DFT results

Task: estimate the rev-vdW-DF2 on r2SCAN+rVV10 geometries result for the reaction Si-O + H2 → Si-H + H-O of one molecule with one Si-O bond in non-crystalline HfSiO4 (at one 1.62 Å bond picked for a low transition state, with the attacked Si bonded to 4 O, and the leaving O to 1 Si and 2 Hf at angles of 98° and 155° to the bond) (remark: barely checked against measurements; a learned potential made the glass; other bonds change too; probably about 0.2 eV too low, to judge by coupled cluster on molecules; the search is unsure in glasses with a metal; the attacked bond doesn't fully break).
Answer: transition-state energy (relative to the free gas and the empty glass) 1.44 eV and activation barrier (from the molecule's lowest state beside the bond) 1.17 eV

Task: estimate the rev-vdW-DF2//r2SCAN+rVV10 result for the reaction Ru(acac)2(CO)2 → Ru(acac)2(CO)* + CO (Ru(acac)2(CO)2 = bis(acetylacetonato)dicarbonylruthenium) at a full inhibitor layer of acetic acid (bound by AcOH + OH* → C2H3O2* + H2O; 3.4 per nm²), less one molecule per cell, on OH-terminated amorphous SiO2 (4.1 OH nm⁻²) (1.45 nm² cell) (remark: not checked against measurements; one patch of a glass that a learned potential made; the slab has a lower form).
Answer: transition-state energy (relative to the separated reactants) 1.35 eV, activation barrier (from the adsorbed state) 2.26 eV, shift of the transition-state energy by the inhibitor (inhibited less uninhibited surface, each at its best site) 0.44 eV, reaction energy (from the separated reactants to the adsorbed products) 0.75 eV and reaction energy (from the separated reactants to the separated products) 0.97 eV

Task: estimate the optB88-vdW//r2SCAN+rVV10 result for the reaction [C4H9S]* + HfCp(NMe2)3 → NMe2* + [C4H9S]Hf(C5H5)(NMe2)2* (HfCp(NMe2)3 = (cyclopentadienyl)tris(dimethylamido)hafnium) at a full inhibitor layer of diethyl sulfide (bound by Et2S → C4H9S* + ½ H2; 2.7 per nm²), less one molecule per cell, on clean Cu(111) surface (1.48 nm² cell) (remark: not checked against measurements; an unconfirmed saddle).
Answer: transition-state energy (relative to the separated reactants) 1.01 eV and activation barrier (from the adsorbed state) 2.19 eV

Task: estimate the HSE06-D3(BJ)//r2SCAN+rVV10 result for the reaction MoOF4 → MoOF3* + F* at a full inhibitor layer of acetic acid (bound by AcOH + OH* → C2H3O2* + H2O; 5.4 per nm²), less one molecule per cell, on OH-terminated amorphous Al2O3 (7.2 OH nm⁻²) (1.11 nm² cell) (remark: not checked against measurements; one patch of a glass that a learned potential made; the reference layer relaxed to a lower form; the slab has a lower form).
Answer: transition-state energy (relative to the separated reactants) 0.29 eV, activation barrier (from the adsorbed state) 1.33 eV, shift of the transition-state energy by the inhibitor (inhibited less uninhibited surface, each at its best site) 0.91 eV and reaction energy (from the separated reactants to the adsorbed products) -0.25 eV

Task: estimate the r2SCAN+rVV10 result for the reaction N-H* + HfCl4 → N-HfCl3* + HCl (first ligand exchange) on β-Si3N4(0001) substrate with reactive-site densities of 6.0 NH2/nm² and 6.0 NH/nm² (1.50 nm² cell) (remark: this method missed its lab check on barriers; a lower path may exist).
Answer: transition-state energy (relative to the separated reactants) -0.45 eV and reverse barrier (from an intermediate) 0.76 eV

Task: estimate the r2SCAN on r2SCAN+rVV10 geometries result for the reaction Si-H + H2 → Si-H + H2 of one molecule with one Si-H bond in hydrogenated amorphous silicon carbonitride (SiCN:H) with 39% H (modelled as Si36N22C28H54) (at one 1.46 Å bond picked for a low product, with the attacked Si bonded to 1 H and 3 N, and the leaving H to 1 Si) (remark: barely checked against measurements; the glass is a bond-switching model; other bonds change too; probably about 0.2 eV too low, to judge by coupled cluster on molecules).
Answer: transition-state energy (relative to the free gas and the empty glass) 3.07 eV and activation barrier (from the molecule's lowest state beside the bond) 3.00 eV

Q: What does r2SCAN+rVV10 give for the reaction [C6H5N]H* + Ti(NMe2)4 → [C6H5N]Ti(NMe2)3* + HNMe2 (Ti(NMe2)4 = tetrakis(dimethylamido)titanium) at a full inhibitor layer of aniline (bound by aniline → C6H6N* + ½ H2; 1.9 per nm²) on clean Ru(0001) surface (1.57 nm² cell) (remark: not checked against measurements)?
A: The transition-state energy (relative to the separated reactants) is -0.31 eV, the activation barrier (from the adsorbed state) is 0.67 eV, the reaction energy (from the separated reactants to the adsorbed products) is -1.16 eV and the reaction energy (from the separated reactants to the separated products) is -0.79 eV.

Q: What does rev-vdW-DF2//r2SCAN+rVV10 give for the reaction Hf(NEtMe)4 → C12H31HfN4* + H* (by C-H scission; Hf(NEtMe)4 = tetrakis(ethylmethylamido)hafnium) at a full inhibitor layer of 3-hexyne (bound by hexyne → C6H9* + ½ H2; 3.4 per nm²) on clean W(110) surface (1.48 nm² cell) (remark: not checked against measurements)?
A: The transition-state energy (relative to the separated reactants) is 1.47 eV, the activation barrier (from the adsorbed state) is 2.19 eV, the shift of the transition-state energy by the inhibitor (inhibited less uninhibited surface, each at its best site) is 4.29 eV and the reaction energy (from the separated reactants to the adsorbed products) is 0.74 eV.

Task: estimate the rev-vdW-DF2//r2SCAN+rVV10 result for the reaction [C4H9S]* + MoCl5 → Cl* + [C4H9S]MoCl4 at a full inhibitor layer of butanethiol (bound by BuSH + OH* → C4H9S* + H2O; 2.7 per nm²) on OH-terminated amorphous TiO2 (4.1 OH nm⁻²) (1.46 nm² cell) (remark: not checked against measurements; from a constrained structure, not a true saddle; one patch of a glass that a learned potential made; the products lie above the transition state).
Answer: transition-state energy (relative to the separated reactants) -1.32 eV

Q: What does r2SCAN+rVV10 give for the reaction HfCl4 → HfCl3* + Cl* at a full inhibitor layer of butylphosphonic acid (bound by BuPO3H2 + OH* → PC4H10O3* + H2O; 3.3 per nm²) on OH-terminated amorphous HfO2 (6.7 OH nm⁻²) (1.19 nm² cell) (remark: not checked against measurements; a lower path may exist; one patch of a glass that a learned potential made; the top may be a constrained point on the way into the layer)?
A: The transition-state energy (relative to the separated reactants) is -0.32 eV and the shift of the transition-state energy by the inhibitor (inhibited less uninhibited surface, each at its best site) is 1.95 eV.

Task: estimate the rev-vdW-DF2//r2SCAN+rVV10 result for the reaction MoO2Br2 → MoO2Br* + Br* at a full inhibitor layer of acetylacetone (enol) (bound by Hacac → C5H7O2* + ½ H2; 3.3 per nm²) on clean Mo(110) surface (1.54 nm² cell) (remark: not checked against measurements; from a constrained structure, not a true saddle; the inhibitors move aside, over an unknown barrier; the top may be a constrained point on the way into the layer).
Answer: transition-state energy (relative to the separated reactants) 1.54 eV

Q: What does optB88-vdW//r2SCAN+rVV10 give for the reaction [C2H3O2]* + Ru(dmbd)(CO)3 → [C2H3O2]Ru(dmbd)(CO)2* + CO (Ru(dmbd)(CO)3 = tricarbonyl(2,3-dimethylbutadiene)ruthenium) at a full inhibitor layer of acetic acid (bound by AcOH → C2H3O2* + ½ H2; 5.6 per nm²) on TiN(100) (clean surface) (1.78 nm² cell) (remark: not checked against measurements; from a constrained structure, not a true saddle)?
A: The transition-state energy (relative to the separated reactants) is 3.69 eV.

Q: What does rev-vdW-DF2//r2SCAN+rVV10 give for the reaction Mo(NMe2)4 → Mo(NMe2)3* + NMe2* (with further changes of bonds; Mo(NMe2)4 = tetrakis(dimethylamido)molybdenum) on hydroxylated monoclinic ZrO2 (-111) surface with a bridging OH density of 4.5 nm⁻² (1.33 nm² cell) (remark: r2SCAN+rVV10 missed its lab check on barriers; a lower path may exist; its electronic state is in doubt)?
A: The transition-state energy (relative to the separated reactants) is 0.07 eV.

Q: What does rev-vdW-DF2//r2SCAN+rVV10 give for the reaction MoCp2H2 → C10H11Mo* + H* (by C-H scission; MoCp2H2 = bis(cyclopentadienyl)dihydridomolybdenum) on clean Pt(111) surface (1.07 nm² cell) (remark: r2SCAN+rVV10 missed its lab check on barriers; its electronic state is in doubt)?
A: The transition-state energy (relative to the separated reactants) is -2.08 eV.

Task: estimate the r2SCAN+rVV10 result for the reaction Si-O + H2O → Si-OH + H-O of one molecule with one Si-O bond in borophosphosilicate glass with three B and two P to 14 Si (modelled as Si28B6P4O75) (at one 1.62 Å bond picked for a low transition state, with the attacked Si bonded to 4 O, and the leaving O to 2 Si at an angle of 144° to the bond) (remark: barely checked against measurements; the glass is a bond-switching model; probably about 0.2 eV too low, to judge by coupled cluster on molecules).
Answer: transition-state energy (relative to the free gas and the empty glass) 0.41 eV and activation barrier (from the molecule's lowest state beside the bond) 0.89 eV

Task: estimate the rev-vdW-DF2//r2SCAN+rVV10 result for the reaction [C2H3O2]* + HfCl4 → Cl* + [C2H3O2]HfCl3* at a full inhibitor layer of acetic acid (bound by AcOH + OH* → C2H3O2* + H2O; 3.8 per nm²), less one molecule per cell, on disordered RuO2 layer on Ru(0001), with 3.8 OH per nm² (a model of ruthenium's native oxide) (1.57 nm² cell) (remark: not checked against measurements; its electronic state is in doubt; one patch of a glass that a learned potential made; the reference layer relaxed to a lower form).
Answer: transition-state energy (relative to the separated reactants) -0.89 eV, activation barrier (from the adsorbed state) 0.55 eV and reaction energy (from the separated reactants to the adsorbed products) -1.30 eV

Task: estimate the rev-vdW-DF2 on r2SCAN+rVV10 geometries result for the reaction Si-N + H2 → Si-H + H-N of one molecule with one Si-N bond in hydrogenated silicon nitride glass (SiN:H, H atomic fraction 20%) represented by Si44N62H26 (at one 1.71 Å bond picked as typical, with the attacked Si bonded to 4 N, and the leaving N to 3 Si at angles of 111° and 131° to the bond) (remark: barely checked against measurements; the glass is a bond-switching model; other bonds change too; probably about 0.2 eV too low, to judge by coupled cluster on molecules; the highest of 2 saddles; the attacked bond doesn't fully break).
Answer: transition-state energy (relative to the free gas and the empty glass) 2.41 eV and activation barrier (from the molecule's lowest state beside the bond) 1.97 eV

Task: estimate the rev-vdW-DF2//r2SCAN+rVV10 result for the reaction [C4H9S]* + HfCl4 → Cl* + [C4H9S]HfCl3 at a full inhibitor layer of butanethiol (bound by BuSH + OH* → C4H9S* + H2O; 5.7 per nm²) on wurtzite CoO(0001) with 5.7 bridging OH per nm² (a model of cobalt's native oxide) (1.40 nm² cell) (remark: not checked against measurements; from a constrained structure, not a true saddle; this method nearly closes the oxide's gap).
Answer: transition-state energy (relative to the separated reactants) 3.12 eV and activation barrier (from the adsorbed state) 3.39 eV

Q: What does r2SCAN+rVV10 give for the reaction Si-Si + NH3 → Si-NH2 + H-Si of one molecule with one Si-Si bond in a-Si:H (10% H, H12Si108 cell) (at one 2.45 Å bond picked for a low product, with the attacked Si bonded to 1 H and 3 Si, and the leaving Si to 4 Si at angles of 109°, 119° and 122° to the bond) (remark: barely checked against measurements; a learned potential made the glass; some cells of the glass have a lower form; probably about 0.2 eV too low, to judge by coupled cluster on molecules; the highest of 2 saddles; the energy may include a settling of the glass)?
A: The transition-state energy (relative to the free gas and the empty glass) is 0.27 eV.